According to DFT-PBE, the (112̄0) facet of Si₃GeSn₂ (space group P3m1) (d_slab = 8.4 Å, hydrogen termination) has a calculated bandgap energy of 1.18 eV.